First-principles data

Within HISS, N on O's site in amorphous InGaZnO4 of low density (5.53 g/cm³) (at an O site originally bonded to Zn at 2.07 Å, In at 2.09 Å, In at 2.15 Å, Zn at 2.17 Å, Fermi level at the conduction band minimum, against ½N2 and ½O2) (remark: a learned potential made the glass; not checked against measurements, and a related check on crystals missed; one site in one model) is found to have a defect formation energy, q = +1 of 6.45 eV and a defect formation energy, q = -1 of 3.87 eV.

NH2 on Br-precovered Mo(110) (6.2 Br/nm²) (slab cell with a surface area of 1.12 nm²) was studied in RPBE//rev-vdW-DF2 (remark: the same calculation in rev-vdW-DF2 missed its lab check on clean surfaces), where its ΔE_f [NH3(g)/H2(g) reference] equals -0.49 eV and its adsorption energy penalty vs. the clean surface (positive = weaker binding) equals 0.25 eV.

Within HSE06 hybrid DFT, interstitial N2 in a-InGaZnO with In:Ga:Zn = 5:1:6 (void-adjacent site, q = 0 geometry: N2 molecule, no metal bond on one N, d(N–Zn) = 2.46 Å for the other, E_F = E_CBM, referenced to gas-phase N2) (remark: a learned potential made the glass; not checked against measurements; without dispersion; one site in one model; includes a lasting rearrangement of the glass) is found to have a defect formation energy, q = 0 of 1.47 eV.

Within rev-vdW-DF2, atomic H adsorbed on Si-terminated CoSi2(111) precovered with 16.1 Si per nm² (slab cell with a surface area of 1.12 nm²) (remark: this method missed its lab check on clean surfaces) is found to have a reaction energy of formation from gaseous H2 of -0.39 eV and an adsorption energy penalty vs. the clean surface (positive = weaker binding) of -0.03 eV.

Within rev-vdW-DF2, the HfNBr2 adsorbate on the Hf/N-terminated HfN(100) facet (remark: this method missed its lab check; the program warned about an electronic state) is found to have a ΔE_form (ref. Hf(s), HBr(g), NH3(g), H2(g)) of -5.53 eV.

CCHCH2CCCH2CHC* on Ir(211) was studied in RPBE//rev-vdW-DF2 (remark: the same calculation in rev-vdW-DF2 missed its lab check), where its ΔE_f [CH4(g)/H2(g) reference] equals 10.32 eV.

Within r²SCAN+rVV10//rev-vdW-DF2, CH3CH2CH(ads) on Si-terminated TiSi2(111), C54 phase (remark: the same calculation in rev-vdW-DF2 missed its lab check) is found to have a ΔE_f [CH4(g)/H2(g) reference] of 2.29 eV.

Ta(NH2)(HF) adsorbed on the N-terminated (10-11) surface of ε-TaN was studied in rev-vdW-DF2 (remark: this method missed its lab check; some starts fell apart, so it may be short-lived), where its ΔE_form (ref. Ta(s), HF(g), NH3(g), H2(g)) equals -1.22 eV.

Within RPBE//rev-vdW-DF2, Rh(C2H4)2Cp adsorbed on Rh(111) precovered with 5.7 NH per nm² (slab cell with a surface area of 1.57 nm²) (remark: the same calculation in rev-vdW-DF2 missed its lab check on clean surfaces) is found to have a formation energy (against Rh(C2H4)2Cp(g)) of 0.18 eV.

Within r²SCAN+rVV10//rev-vdW-DF2, Mo(C6H6) adsorbed on Si-terminated t-MoSi2(112) (remark: the same calculation in rev-vdW-DF2 missed its lab check) is found to have a formation energy w.r.t. Mo(s) + CH4(g) + H2(g) of 5.11 eV.

O vacancy in amorphous In–Ga–Zn–O with a cation ratio In:Ga:Zn of 2:1:1 (average over 3 sites with 1 In + 2 Ga around the O site, E_F at the CBM, relative to ½O2) was studied in HSE06 hybrid DFT (remark: a learned potential made the glass; not checked against measurements), where its defect formation energy, q = +2 equals 3.16 eV.

Al(C2H5)Cl/Al3Ti(110) (Al-terminated) was studied in rev-vdW-DF2 (remark: this method missed its lab check), where its ΔE_form (ref. Al(s), CH4(g), HCl(g), H2(g)) equals -0.95 eV.

Within optB88-vdW//rev-vdW-DF2, CHCHCHCHCO* on Co(0001) (remark: the same calculation in rev-vdW-DF2 missed its lab check) is found to have a formation energy referenced to gas-phase CH4, H2O and H2 of 5.27 eV.

interstitial O2 in a-InGaZnO with In:Ga:Zn = 3:1:2 (adjacent to a void, where the 0 charge state is a spin-triplet O2 molecule with one O coordinated to Zn at 2.45 Å and the other to no cation, E_F at the conduction band edge, with respect to gaseous O2) was studied in DD-PBE0 (remark: a learned potential made the glass; not checked against measurements, and a related check on crystals missed; without dispersion; one site in one model), where its defect formation energy, q = 0 equals 1.19 eV and its defect formation energy, q = -2 equals -0.01 eV.

Within optB88-vdW//rev-vdW-DF2, CHCH2CH2C* on Ru(0001) (remark: the same calculation in rev-vdW-DF2 missed its lab check) is found to have a ΔE_f [CH4(g)/H2(g) reference] of 2.76 eV.

H_i near the a-HfO2/a-In3GaZn2O8 interface (6.2 Å from interface 2 in a-HfO2, bonded to 1 O for q = +1 and to 3 Hf for q = -1, E_F at the VBM of a-In3GaZn2O8, relative to H2 molecules) was studied in HSE06 hybrid DFT (remark: one site in one model; not checked against measurements), where its formation energy (q = +1) equals -3.21 eV and its formation energy (q = -1) equals 4.54 eV.

Within RPBE//rev-vdW-DF2, CH2C adsorbed on Mo/N-terminated β-Mo2N(001) (remark: the same calculation in rev-vdW-DF2 missed its lab check) is found to have a ΔE_f [CH4(g)/H2(g) reference] of 1.98 eV.

NiO(CH2CHCH2) adsorbed on Ni(111) was studied in RPBE//rev-vdW-DF2 (remark: the same calculation in rev-vdW-DF2 missed its lab check), where its ΔE_form (ref. Ni(s), CH4(g), H2O(g), H2(g)) equals 4.41 eV.

Within r2SCAN meta-GGA, fluorine substituting for oxygen in amorphous In2O3 (O site with In nearest neighbors at 2.13, 2.14, 2.31 and 2.34 Å before doping, E_C − E_F = 0, energies referred to ½F2 and ½O2) (remark: a learned potential made the glass; not checked against measurements; one site in one model) is found to have a defect formation energy, q = +1 of -1.39 eV.

Within r2SCAN meta-GGA, vacant O site near the boundary between non-crystalline SiO2 and non-crystalline InGaZnO4 (model 2) (at a depth of 5.7 Å in amorphous SiO2 from interface 2, 2-fold coordinated by Si, E_F = E_VBM of a-InGaZnO4, relative to molecular O2) (remark: one site in one model; not checked against measurements) is found to have a formation energy (q = +2) of 2.43 eV and a formation energy (q = 0) of 5.93 eV.

Within optB88-vdW//rev-vdW-DF2, Ta(CO)2/TaSi2(10-12) (Si-terminated) (remark: the same calculation in rev-vdW-DF2 missed its lab check) is found to have a ΔE_form (ref. Ta(s), CH4(g), H2O(g), H2(g)) of 2.66 eV.

a-Al2O3/a-InGa3Zn2O8 interface with a nearby oxygen vacancy (d = 1.6 Å from interface 2 into a-InGa3Zn2O8, first shell 1 Ga / 2 Zn, E_F = E_V (a-InGa3Zn2O8), μ ref. O2 molecule) was studied in r2SCAN meta-GGA (remark: one site in one model; includes a wider rearrangement of the stack; a lower structure may be missing; not checked against measurements), where its formation energy (q = +2) equals -1.45 eV.

the CH3N(C)CH3 adsorbate on the Al/Rh-terminated RhAl(110) facet was studied in RPBE//rev-vdW-DF2 (remark: the same calculation in rev-vdW-DF2 missed its lab check), where its formation energy referenced to gas-phase CH4, NH3 and H2 equals 3.95 eV.

Within HSE06 hybrid DFT, interstitial N2 in a-InGaZnO with In:Ga:Zn = 2:2:1 (next to a void, where at charge 0 it settles as molecular N2, both N atoms lacking metal bonds, Fermi level at the bottom of the conduction band, N2 gas as the reference state) (remark: a learned potential made the glass; not checked against measurements; without dispersion; one site in one model) is found to have a defect formation energy, q = 0 of 1.47 eV.

an interstitially incorporated O2 molecule in amorphous indium-zinc oxide (In:Zn molar ratio of 1:3) (at a site beside a void where it rests at charge 0 as a triplet O2 molecule, with O bonded to Zn at 2.36 Å, and O bonded to Zn at 2.31 Å, Fermi level at the conduction band minimum, against O2 gas) was studied in DD-PBE0 (remark: a learned potential made the glass; not checked against measurements, and a related check on crystals missed; without dispersion; one site in one model; includes a lasting rearrangement of the glass), where its defect formation energy, q = 0 equals 2.47 eV.

CCC/Mo3Si(110) (Si-terminated) was studied in rev-vdW-DF2 (remark: this method missed its lab check), where its ΔE_f [CH4(g)/H2(g) reference] equals 5.51 eV.

H interstitial near the Si(001) interface with Si4O5N2 (2.5 Å into the Si from interface 2, bonded to 2 Si at charge +1, bonded to 1 Si at charge -1, Fermi level at the VBM of Si, against H2 molecules) was studied in r2SCAN meta-GGA (remark: one site in one model; not checked against measurements), where its formation energy (q = 0) equals 1.22 eV.

interstitial C near the SiO2/4H-SiC interfaces on both polar faces (1.0 Å into the amorphous SiO2 from interface 1, the Si face, (0001), of 4H-SiC against SiO2, bonded to 1 H + 1 O + 1 Si at charge +2, bonded to 1 O + 3 Si at charge -2, Fermi level at the VBM of 4H-SiC, against graphite) was studied in r2SCAN meta-GGA (remark: one site in one model; the defect moves or rebonds away from this site; not checked against measurements), where its formation energy (q = +2) equals 3.39 eV, its formation energy (q = +1) equals 3.51 eV and its formation energy (q = 0) equals 3.04 eV.

CH3CH2CH2C/ScSi(010) (Sc/Si-terminated, axis convention c < a < b) was studied in rev-vdW-DF2 (remark: this method missed its lab check; the program warned about an electronic state), where its ΔE_f [CH4(g)/H2(g) reference] equals 3.06 eV.

Within RPBE//rev-vdW-DF2, Cu(CH3C(O)CHC(CH2)O)(acac) adsorbed on Al-terminated θ-CuAl2(001) (acac: acetylacetonate) (remark: the same calculation in rev-vdW-DF2 missed its lab check; the surface itself rearranges; a bond is so stretched that an adsorbate may be little more than its pieces) is found to have a ΔE_form (ref. Cu(s), CH4(g), H2O(g), H2(g)) of 10.86 eV.

AlH(CH3) adsorbed at the Al-terminated γ-TiAl(110) surface was studied in rev-vdW-DF2 (remark: this method missed its lab check), where its energy of formation from Al(s) and CH4(g) equals -0.30 eV.

Within DD-PBE0, O interstitial in amorphous In-Ga-O (In:Ga = 3:1) (at a site where it rests at charge 0 as a peroxide ion, with O bonded to In at 2.16 Å, In at 2.25 Å, In at 2.45 Å, and O bonded to Ga at 2.01 Å, In at 2.10 Å, Fermi level at the conduction band minimum, against ½O2) (remark: a learned potential made the glass; not checked against measurements, and a related check on crystals missed; one site in one model) is found to have a defect formation energy, q = 0 of 0.71 eV and a defect formation energy, q = -2 of -0.95 eV.